First-principles data

At the r²SCAN level, MgAg₂SiS₄ (#121) (remark: without LO-TO splitting) shows an ω_max(Γ) of 505 cm-1.